Calculated properties

At the r2SCAN+rVV10 level, the reaction O-H* + MoO2Cl2 → O-MoO2Cl* + HCl at a full inhibitor layer of (dimethylamino)trimethylsilane (bound by SiMe3(NMe2) + H* → SiC3H9* + C2H7N; 2.7 per nm²), less one molecule per cell, on OH-terminated amorphous Al2O3 (7.2 OH nm⁻²) (1.11 nm² surface unit cell) (remark: one patch of a glass that a learned potential made; the slab has a lower form) shows a net Bader charge of the reacting O atom at the TS of -1.27 e, a net Bader charge of the reacting H atom at the TS of 0.54 e, a net Bader charge of the reacting Mo atom at the TS of 2.58 e and a net Bader charge of the reacting Cl atom at the TS of -0.64 e.
At the r2SCAN+rVV10 level, the reaction O-H* + HfCl4 → O-HfCl3* + HCl at a full inhibitor layer of pivalic acid (bound by tBuCOOH + OH* → C5H9O2* + H2O; 2.8 per nm²), less one molecule per cell, on OH-terminated amorphous SiO2 (4.1 OH nm⁻²) (1.45 nm² surface unit cell) (remark: one patch of a glass that a learned potential made; the slab has a lower form) shows a net Bader charge of the reacting O atom at the TS of -1.50 e, a net Bader charge of the reacting H atom at the TS of 0.48 e, a net Bader charge of the reacting Hf atom at the TS of 2.57 e and a net Bader charge of the reacting Cl atom at the TS of -0.50 e.
At the r2SCAN+rVV10 level, the reaction MoOF5* + H2 → MoHF5(OH)* on amorphous HfO2 with 6.7 OH per nm², carrying the product of MoF6 → MoF5* + F* (with one of the surface's O pulled off it and onto the Mo in the product's settled form) (1.19 nm² cell) (remark: one patch of a glass that a learned potential made; the precursor's own reaction is doubtful) shows a net Bader charge of the reacting O atom at the TS of -0.89 e and a net Bader charge of the reacting Mo atom at the TS of 2.98 e.